a Ta2Co contact on 3C-SiC(001) was studied in r2SCAN with HSE06 band edges (remark: this method failed its lab check), where its electron barrier height equals 0.59 eV and its hole barrier height equals 1.63 eV.